Simulation summary

[r2SCAN meta-GGA] lanthanum magnesium zirconium oxide La2MgZrO (P4/mmm): shortest Zr–O distance = 2.15 angstrom, shortest La–O distance = 2.67 angstrom, shortest La–Mg distance = 3.42 angstrom
[r2SCAN meta-GGA] CaSbO3 (R3): calculated direct band gap with SOC = 2.79 eV
[r2SCAN+rVV10] lithium thallium mercury telluride LiTlHgTe2 (C2/m): average Bader volume per Li atom = 4.0 Å³, average Bader volume per Tl atom = 30.9 Å³, average Bader volume per Hg atom = 28.4 Å³, average Bader volume per Te atom = 42.5 Å³
[r2SCAN meta-GGA] strontium iron phosphide SrFe2P2 (I4/mmm): ρλ along the worst axis = 102 ×10⁻¹⁶ Ω m²
[r2SCAN+rVV10] cesium gold zinc oxide Cs2AuZnO (P2_1/m): λ_dip (reflectance) = 560 nm, minimum reflectance of the dip = 21 %
[r2SCAN meta-GGA] CaPd5Bi2 (Immm): average QTAIM charge of Ca = 1.39 e, average QTAIM charge of Pd = -0.46 e, average QTAIM charge of Bi = 0.46 e
[r2SCAN+rVV10] francium copper niobium sulfide Fr2CuNbS4 (Fddd): Cu 3d PDOS per atom integrated over occupied states = 9.6, normalized first moment of the occupied Cu 3d projected density of states about the VBM = -1.97 eV, Nb 4d PDOS per atom integrated over occupied states = 4.0, S 3p PDOS per atom integrated over occupied states = 4.8, normalized first moment of the occupied S 3p projected density of states about the VBM = -2.50 eV
[r2SCAN meta-GGA] IrTeSe2 (P1): stiffness coefficient c24 = 1.9 GPa, stiffness coefficient c25 = 1.2 GPa, stiffness coefficient c26 = 10.3 GPa, stiffness coefficient c34 = -1.5 GPa, stiffness coefficient c35 = 2.4 GPa, stiffness coefficient c36 = -2.7 GPa